DFT results

Formula, Space group, Case, Method, Remark, Result
β-Ga₂O₃, C2/m, "gallium-site mercury (Hg_Ga), charge -1, on the Ga site with 6 O at 1.94 to 2.07 Å, atom: Ga with 6 O at 1.90 to 2.06 Å, 3.1 Å from the defect", HSE06 ΔSCF on r²SCAN geometries, "such values missed their lab check, which had only other elements", Ga 2p XPS chemical shift vs. the equivalent site in the defect-free crystal -0.53 eV; Ga 2p XPS chemical shift vs. the mean of all gallium sites in the defect-free crystal -0.57 eV
a-Ga-Zn-O (cation ratio Ga:Zn = 1:5), -, "Ga atom (neighbours O at 1.83, 1.84, 1.89 and 1.90 Å; nearest metal Zn at 2.78 Å; 2.92 Å from the defect) at an O vacancy (charge +2; the missing O was bonded to 1 Ga and 2 Zn; nearest metals Zn at 1.8 Å, Zn at 1.8 Å, Ga at 2.9 Å, Zn at 3.1 Å and Zn at 3.5 Å)", LAK ΔSCF on r²SCAN geometries, "not checked against measurements; a learned potential made the glass; without the cell's charged background, about 0.2 eV higher per unit of positive charge", Ga 2p XPS binding energy shift vs. the mean over Ga atoms in the defect-free film 0.61 eV
a-Ga-Zn-O (cation ratio Ga:Zn = 5:1), -, "Ga atom (with a share of the trapped electrons; neighbours O at 1.84, 1.93 and 2.10 Å; nearest metal Ga at 2.49 Å; 1.67 Å from the defect) at an O vacancy (charge 0; the missing O was bonded to 3 Ga; nearest metals Ga at 1.2 Å, Ga at 1.7 Å, Ga at 2.6 Å, Ga at 3.1 Å and Ga at 3.1 Å)", HSE06 ΔSCF on r²SCAN geometries, not checked against measurements; a learned potential made the glass; includes a lasting rearrangement of the glass, Ga 2p XPS binding energy shift vs. the mean over Ga atoms in the defect-free film -0.25 eV
a-In–Ga–Zn–O with cation ratio In:Ga:Zn = 1:3:2, -, "Ga atom (neighbours O at 1.82, 1.85 and 1.85 Å; H at 1.67 Å; nearest metal Ga at 2.98 Å; 1.67 Å from the defect) at an O vacancy holding one H (charge +1; as H on metal; the missing O was bonded to 3 Ga; nearest metals Ga at 1.8 Å, Ga at 1.8 Å, Ga at 3.3 Å, Ga at 3.4 Å and Ga at 3.4 Å)", HSE06 ΔSCF on r²SCAN geometries, "not checked against measurements; a learned potential made the glass; without the cell's charged background, about 0.2 eV higher per unit of positive charge", Ga 2p XPS binding energy shift vs. the mean over Ga atoms in the defect-free film 0.67 eV
a-In-Ga-O (cation ratio In:Ga = 1:1), -, "Ga atom (neighbours O at 1.86, 1.92, 1.94, 2.04, 2.10 and 2.21 Å; nearest metal Ga at 2.75 Å), sample 6, generated by quenching, no defect introduced", LAK ΔSCF on r²SCAN geometries, not checked against measurements; a learned potential made the glass, Ga 2p XPS binding energy shift vs. the mean over Ga atoms in the defect-free film -0.26 eV
a-In–Ga–Zn–O with cation ratio In:Ga:Zn = 2:3:1, -, "Ga atom (with a share of the trapped electrons; neighbours O at 1.86, 1.90 and 1.91 Å; nearest metal In at 2.61 Å; 1.95 Å from the defect) at an O vacancy with one H 4.2 Å away (charge -1; as H on metal; the missing O was bonded to 2 In and 2 Ga; the metals nearest to the vacant site are In at 1.6 Å, Zn at 1.8 Å, Ga at 1.9 Å, Ga at 3.1 Å and Ga at 3.6 Å)", r²SCAN ΔSCF, "not checked against measurements; a learned potential made the glass; it may ionize in a larger cell; metals trap two of the electrons, and in HSE06 such forms are almost never as stable as charge +1; without the cell's charged background, about 0.2 eV higher per unit of positive charge", Ga 2p XPS binding energy shift vs. the mean over Ga atoms in the defect-free film -0.70 eV
Al₂O₃/In₀.₅Ga₀.₅As(110) stack, -, Ga atom (bonded to 1 F at 1.92 Å and 3 As at 2.43 to 2.57 Å; bonded to the added F; 1.4 Å into the In0.5Ga0.5As from the interface) at an As dangling bond (backed by two Ga and one In) with added F (charge -2; 1.7 Å into the In0.5Ga0.5As from the interface) in a stack, HSE06 ΔSCF, atoms' shifts narrowly missed their lab check; one small model of the interface; the alloy is an ordered stand-in; the passivant doesn't stay bonded at the defect; the defect has rebonded away from its first site, Ga 2p binding energy minus its average over interior sites of the In₀.₅Ga₀.₅As without the defect -0.42 eV
zinc-blende GaP, F-43m, "Sb on Ga's site, charge 0, atom: Ga with 4 P at 2.36 to 2.39 Å, 4.1 Å from the defect", PBEsol ΔSCF on r²SCAN geometries, "such values missed their lab check, which had only other elements; one k-point can split like atoms by about 0.3 eV", Ga 2p core-level binding energy shift from the defect-free crystal 0.10 eV